DFT results

formula	symmetry	system	method	remark	result
m-HfO2	-	Cu in an interstitial position next to substitutional Ca on the Hf site, charge +2, spin 1/2, about C1 symmetry, nucleus: Cu with 4 O at 1.80 to 1.83 Å, 1 Ca at 2.56 Å and 1 Hf at 2.60 Å, part of the defect, 3.86 Å from the atom with the most spin	DD-PBE0 on HSE06 geometries	-	N↑ − N↓ in the atom's Voronoi cell -0.001 electrons
AlN	-	substitutional Mg on the Al site next to substitutional Ca on the Al site, charge -1, spin 1/2, about Cs symmetry, nucleus: N with 4 Al at 1.86 to 1.91 Å, 2.8 Å from the atom with the most spin, mean of 2 alike	HSE06	-	isotropic hyperfine parameter A_iso of ¹⁴N 4.04 MHz; nitrogen-14 anisotropic hyperfine parameter (A∥ − a)/2 2.75 MHz; ¹⁴N NQCC 0.13 MHz; η 0.43; N↑ − N↓ in the atom's Voronoi cell 0.046 electrons; net s-electron spin within the atom's projector augmented-wave sphere 0.002 electrons
AlAs	-	vacancy-mediated N diffusion on the As sublattice, path: the lowest for long-range travel, charge -1	r2SCAN	a rival form or path lies close; not checked against measurements	migration energy Em at ΔV/V0 = -1.5% (hydrostatic) 2.297 eV; migration energy Em at ΔV/V0 = +1.5% (hydrostatic) 2.284 eV; migration energy at -2% biaxial strain in the (001) plane for the most favorable orientation 2.196 eV; migration energy at +2% biaxial strain in the (001) plane for the most favorable orientation 2.074 eV; migration energy at -1% strain under uniaxial stress along [110], most favorable orientation 2.255 eV; migration energy at +1% strain under uniaxial stress along [110], most favorable orientation 2.221 eV
reaction CoCp(CO)2* → Co(cyclo[CCHCHCHCH])(CO)2* + H* on Co/Si-terminated CoSi(100) precovered with 6.4 Cl per nm²	-	surface cell area 1.56 nm²	r²SCAN+rVV10//rev-vdW-DF2	the same calculation in rev-vdW-DF2 missed its lab check on clean surfaces' barriers; the energy of spin polarization is rev-vdW-DF2's; any barrier to entering the layer is left out; the slab's lower magnetic state isn't used	transition-state level on the energy profile, with the gas-phase reactant as zero -0.80 eV
α-cristobalite SiO2(101) with 4.9 single silanols per nm²	-	etch step (*CH2)SiF(CH3)2 + HF(g) + NH3(g) → *CH3 + NH3(g) + SiF2(CH3)2(g) (HF breaking the last Si-C back bond, with NH3 as the proton's relay), 1.63 nm² cell	HSE06-D3(BJ)//r²SCAN+rVV10 with a ωB97M-V cluster correction	not checked against measurements	reaction energy from separated reactants to separated products -1.08 eV; relative energy of the adsorbed product state (separated reactants = 0) -2.17 eV; energy change on desorption of both gaseous product molecules 1.09 eV
beta-Ga2O3	-	substitutional Be on the Ga site next to substitutional Al on the Ga site, charge +1, spin 1, on the Ga site with 4 O at a mean 1.84 Å and the Ga site with 6 O at a mean 2.00 Å, about C1 symmetry, nucleus: Ga with 4 O at 1.81 to 1.93 Å, 3.37 Å from the atom with the most spin	HSE06	the isotropic part lacks core polarization	⁶⁹Ga A-tensor eigenvalue of least magnitude -31.9 MHz; gallium-69 hyperfine parameter along the principal axis of second-strongest coupling -33.0 MHz; largest-magnitude principal value of the ⁶⁹Ga hyperfine tensor -34.1 MHz
monoclinic ZrO2	P21/c	substitutional Tc on the Zr site, spin state with total moment 2 μB for defect charge -1 and 1 μB for defect charge -2	HISS	the spin is unsure; this method missed its lab check	double acceptor level (−/2−) above Ev 5.42 eV; double acceptor level (−/2−) below Ec 0.71 eV
amorphous In-Ga oxide (In:Ga = 2:1)	-	O atom (bonded to 1 In and 2 Ga; to 1 In and 3 Ga without the defect; 3.92 Å from the defect) at an O vacancy with one H 2.6 Å away (charge -1; as H on metal; the missing O was bonded to 2 In and 1 Ga; the metals nearest to the vacant site are In at 1.4 Å, In at 1.9 Å, Ga at 2.2 Å, In at 3.4 Å and In at 3.4 Å)	HSE06 on r²SCAN geometries	such values missed their lab check; a learned potential made the glass; metals trap two of the electrons, and in HSE06 such forms are almost never as stable as charge +1; the sign means little, as η is near 1	¹⁷O quadrupole coupling C_Q (eQV_zz/h) -3.30 MHz